Calculated properties

Formula; Space group; Method; Result
Cu8Zn2Al; No. 12; DFT (r2SCAN); "bare conduction-electron plasma energy E_p 8.33 eV; lowest unscreened intraband plasma energy over electric-field directions 7.84 eV; energy of the lowest plasmon mode 12.17 eV; −ε_1/ε_2 at 633 nm 5.8; percentage of solar radiation absorbed by an opaque slab 18 %; fraction of daylight transmitted by a 10-nm-thick film 56 %"
SrPtGaAl2; I4mm; DFT (r2SCAN); "bare conduction-electron plasma energy E_p 5.42 eV; energy of the lowest plasmon mode 13.41 eV; −ε_1/ε_2 at 633 nm 0.58; percentage of solar radiation absorbed by an opaque slab 35 %; fraction of daylight transmitted by a 10-nm-thick film 27 %; width of the photon-energy range with hyperbolic dispersion 0.00 eV"
Sr2Ag2Sn3; No. 12; DFT (r2SCAN); "bare conduction-electron plasma energy E_p 3.90 eV; lowest unscreened intraband plasma energy over electric-field directions 3.76 eV; energy of the lowest plasmon mode 11.58 eV; −ε_1/ε_2 at 633 nm 0.34; percentage of solar radiation absorbed by an opaque slab 41 %; fraction of daylight transmitted by a 10-nm-thick film 29 %"
Y6Ru2Al; Immm; DFT (r2SCAN); "bare conduction-electron plasma energy E_p 1.57 eV; lowest unscreened intraband plasma energy over electric-field directions 1.50 eV; energy of the lowest plasmon mode 11.82 eV; −ε_1/ε_2 at 633 nm 0.06; percentage of solar radiation absorbed by an opaque slab 42 %; fraction of daylight transmitted by a 10-nm-thick film 21 %"
YPt4Au8; I4/mmm; DFT (r2SCAN); "bare conduction-electron plasma energy E_p 4.40 eV; lowest unscreened intraband plasma energy over electric-field directions 3.90 eV; −ε_1/ε_2 at 633 nm 0.17; percentage of solar radiation absorbed by an opaque slab 38 %; fraction of daylight transmitted by a 10-nm-thick film 25 %; width of the photon-energy range with hyperbolic dispersion 0.00 eV"
RhPt4In; No. 12; DFT (r2SCAN); "bare conduction-electron plasma energy E_p 4.39 eV; lowest unscreened intraband plasma energy over electric-field directions 3.62 eV; energy of the lowest plasmon mode 23.77 eV; −ε_1/ε_2 at 633 nm 0.53; percentage of solar radiation absorbed by an opaque slab 29 %; fraction of daylight transmitted by a 10-nm-thick film 18 %"
Ba4Bi3ScO12; No. 229; DFT (r2SCAN); "bare conduction-electron plasma energy E_p 1.80 eV; energy of the lowest plasmon mode 0.95 eV; transparency window width above the plasmon energy 0.69 eV; percentage of solar radiation absorbed by an opaque slab 80 %; fraction of daylight transmitted by a 10-nm-thick film 72 %; mean ε2 over 800–2500 nm (interband only, no Drude term) 0.88"
SrAu5; No. 155; DFT (r2SCAN); "bare conduction-electron plasma energy E_p 4.59 eV; lowest unscreened intraband plasma energy over electric-field directions 4.19 eV; −ε_1/ε_2 at 633 nm 0.88; percentage of solar radiation absorbed by an opaque slab 35 %; fraction of daylight transmitted by a 10-nm-thick film 38 %; width of the photon-energy range with hyperbolic dispersion 0.00 eV"
MgTa3Ru4; No. 139; DFT (r2SCAN); "bare conduction-electron plasma energy E_p 3.39 eV; lowest unscreened intraband plasma energy over electric-field directions 2.34 eV; energy of the lowest plasmon mode 15.73 eV; percentage of solar radiation absorbed by an opaque slab 46 %; fraction of daylight transmitted by a 10-nm-thick film 15 %; width of the photon-energy range with hyperbolic dispersion 0.00 eV"
Sr2RhPt3In4; No. 115; DFT (r2SCAN); "bare conduction-electron plasma energy E_p 3.95 eV; lowest unscreened intraband plasma energy over electric-field directions 3.49 eV; energy of the lowest plasmon mode 11.37 eV; −ε_1/ε_2 at 633 nm 0.61; percentage of solar radiation absorbed by an opaque slab 35 %; fraction of daylight transmitted by a 10-nm-thick film 34 %"
Hf2NbIn; P4/mmm; DFT (r2SCAN); "bare conduction-electron plasma energy E_p 4.56 eV; lowest unscreened intraband plasma energy over electric-field directions 3.24 eV; energy of the lowest plasmon mode 17.01 eV; percentage of solar radiation absorbed by an opaque slab 46 %; fraction of daylight transmitted by a 10-nm-thick film 27 %; width of the photon-energy range with hyperbolic dispersion 0.00 eV"
MgIrPd2B; No. 123; DFT (r2SCAN); "bare conduction-electron plasma energy E_p 1.58 eV; lowest unscreened intraband plasma energy over electric-field directions 1.45 eV; energy of the lowest plasmon mode 15.49 eV; −ε_1/ε_2 at 633 nm 0.03; percentage of solar radiation absorbed by an opaque slab 40 %; fraction of daylight transmitted by a 10-nm-thick film 18 %"
ScPd6Sb2; No. 12; DFT (r2SCAN); "bare conduction-electron plasma energy E_p 4.09 eV; lowest unscreened intraband plasma energy over electric-field directions 3.78 eV; −ε_1/ε_2 at 633 nm 0.07; percentage of solar radiation absorbed by an opaque slab 43 %; fraction of daylight transmitted by a 10-nm-thick film 31 %; width of the photon-energy range with hyperbolic dispersion 0.00 eV"
AgSb2TeSe3; No. 166; r2SCAN+rVV10; "bare conduction-electron plasma energy E_p 1.88 eV; energy of the lowest plasmon mode 15.36 eV; percentage of solar radiation absorbed by an opaque slab 59 %; fraction of daylight transmitted by a 10-nm-thick film 24 %; width of the photon-energy range with hyperbolic dispersion 0.02 eV; mean ε2 over 800–2500 nm (interband only, no Drude term) 3.8"
SrAu2; No. 141; DFT (r2SCAN); "bare conduction-electron plasma energy E_p 4.19 eV; lowest unscreened intraband plasma energy over electric-field directions 3.54 eV; energy of the lowest plasmon mode 7.91 eV; percentage of solar radiation absorbed by an opaque slab 49 %; fraction of daylight transmitted by a 10-nm-thick film 36 %; width of the photon-energy range with hyperbolic dispersion 0.00 eV"
PdPt2Ag6; No. 12; DFT (r2SCAN); "bare conduction-electron plasma energy E_p 5.46 eV; lowest unscreened intraband plasma energy over electric-field directions 5.12 eV; −ε_1/ε_2 at 633 nm 0.23; percentage of solar radiation absorbed by an opaque slab 35 %; fraction of daylight transmitted by a 10-nm-thick film 27 %; width of the photon-energy range with hyperbolic dispersion 0.00 eV"